{"formula": "HfAl2BaO6", "sg": "P4/mmm", "xc": "HSE", "calculated direct band gap [eV]": 4.078}